At the ωB97X-D3(BJ) level, gaseous Cu(cyclo[CH2CH2CHCHCH2CHCHCH])(hfac) (hfac: hexafluoroacetylacetonate) shows an electric dipole magnitude of 5.14 D.
At the DD-PBE0 on HSE06 geometries level, the S_O–Zr_Si center in α-quartz SiO2 (charge +1, spin 1/2, about C1 symmetry, nucleus: O with 2 Si at 1.61 to 1.62 Å, 3.24 Å from the atom with the most spin) shows a ¹⁷O Fermi contact term of -7.30 MHz, a ¹⁷O dipolar hyperfine coupling T (A∥ = a_iso + 2T) of -1.86 MHz, a ¹⁷O CQ of -5.48 MHz and a spin-up minus spin-down electron count in the atom's Voronoi cell of 0.015 electrons.
At the RPBE//rev-vdW-DF2 level, the reaction 3/2 Mo2N(s) + MoOCl4(g) → 2 MoCl2(s) + 1/2 MoO2(s) + 3/2 MoN(s) (remark: this method missed its lab check, putting depositions too far uphill) shows a ΔE_elec of reaction of -1.34 eV, a reaction free energy at 200 °C with each gas at 1 bar of -0.06 eV, a reaction free energy at 300 °C with each gas at 1 bar of 0.19 eV and a reaction free energy at 400 °C with each gas at 1 bar of 0.44 eV.
According to harmonic transition-state theory on optB88-vdW//rev-vdW-DF2, the reaction SiH3Cl* → SiH2Cl* + H* on Si-terminated CoSi2(111) precovered with 0.7 iPr-dad per nm² (1.49 nm² cell, iPr-dad: 1,4-diisopropyl-1,4-diazabutadiene) (remark: the same calculation in rev-vdW-DF2 missed its lab check on clean surfaces' barriers; the saddle is mainly another motion than the bond's breaking; DFT didn't follow the whole path) has a base-10 logarithm of the forward reaction rate constant in s⁻¹ at 200 °C of 7.8, a base-10 logarithm of the forward reaction rate constant in s⁻¹ at 300 °C of 8.5, a base-10 logarithm of the forward reaction rate constant in s⁻¹ at 400 °C of 9.0, a log10 of the reverse reaction rate per site in s⁻¹ at unit coverages and 300 °C of 1.6 and a decadic logarithm of the reactive sticking coefficient at 300 °C in the absence of blocking by the layer of -2.5.
At the r²SCAN + T-matrix and Boltzmann transport level, C_i in zinc blende BP (neutral, 1e20 defects/cm³) (remark: this method missed its lab check) shows a 300 K lattice thermal conductivity with phonon MFPs boundary-limited to 20 nm of 25.6 W m⁻¹ K⁻¹, a 300 K lattice thermal conductivity with phonon MFPs boundary-limited to 100 nm of 52.8 W m⁻¹ K⁻¹ and a 300 K lattice thermal conductivity with phonon MFPs boundary-limited to 1000 nm of 82.7 W m⁻¹ K⁻¹.
At the r²SCAN+rVV10 level, the reaction Si-O + H2 → Si-H + H-O of one molecule with one Si-O bond in amorphous MgSiO3 network (at one 1.63 Å bond picked as typical, with the attacked Si bonded to 4 O, and the leaving O to 1 Si and 2 Mg at angles of 117° and 125° to the bond, with the molecule beside it, before it reacts) (remark: a learned potential made the glass) shows a q_Bader(attacked Si) of 3.22 e, a QTAIM charge of the leaving O atom of -1.63 e, a Bader charge on the attacking H atom of the molecule of -0.04 e and a Bader charge on the transferred H atom of 0.01 e.
At the r²SCAN-D4/SMD//B3LYP-D4 level, the aqueous oxidation of the Si-Si bond of Si(SiH3)(OH)2-SiH3 (a cluster model of silicon) by H2O2 (2 further explicit waters, etchant at 1 mol/L, multistep oxidation) (remark: this method missed its lab check; in ωB97M-V/SMD it lies below a neighboring minimum, so is no barrier from that side) shows a G_rel of the 1st TS (Si–O formation with 2-fold H transfer, 25 °C, separated reactants as reference) of 58.5 kJ mol⁻¹ and a Gibbs free energy of the second transition state (H transfer) relative to the separated reactants at 25 °C of 58.2 kJ mol⁻¹.
At the r²SCAN on r²SCAN+rVV10 geometries level, an As atom (bonded to 3 H, and to Co of the surface) of intact adsorbed AsH3 on bare Co(0001) slab (coverage 1.19 per nm²) (remark: at best metastable, as a reacted form is lower) shows a Bader effective charge of arsenic in the ground state of 0.75 e, a final-state Bader charge of As, including the core-hole charge of 0.45 e and a Bader electron gain ΔN of the adsorbate in response to core ionization (overestimates the transferred charge) of 0.73.
According to optB86b-vdW on r²SCAN geometries, a substitutional vanadium impurity at the Pt site in cubic Al2Pt in Fm-3m (remark: not checked against measurements) has a dissolution energy of V with elemental bulk V and Pt as reference states of 4.48 eV.
At the rev-vdW-DF2 level, a bilayer of GaSe-type GaInTe2 (Te-Ga-In-Te from the bottom) on GaSe-type GaInTe2 (Te-In-Ga-Te from the bottom) sliding from AbbA BaaB to AbbA CbbC stacking (sites lettered from the bottom, anions in capitals) (remark: not checked against measurements) shows an a (fixed at the monolayer value) of 4.205 Å.
At the hybrid DFT (HSE06) level, Ca on Al's site next to N on O's site in α-Al2O3 in R-3c (charge +1, spin 1/2, about C1 symmetry, nucleus: O with 4 Al at 1.82 to 2.02 Å, 2.71 Å from the atom with the most spin) (remark: this charge is never the stable one) shows a ¹⁷O Fermi contact term of -4.85 MHz, a ¹⁷O dipolar hyperfine coupling T (A∥ = a_iso + 2T) of -3.88 MHz, a ¹⁷O CQ of 2.74 MHz, a η of 0.75, a spin-up minus spin-down electron count in the atom's Voronoi cell of 0.021 electrons and a s contribution to the site's PAW-sphere spin magnetisation of 0.001 electrons.
According to r²SCAN on HSE06 geometries, Mo_Zr in monoclinic ZrO2 in P21/c (charge 0, spin 1, about C1 symmetry, nucleus: Mo with 7 O at 2.02 to 2.21 Å, part of the defect and with the most spin) has a spin-up minus spin-down electron count in the atom's Voronoi cell of 1.592 electrons.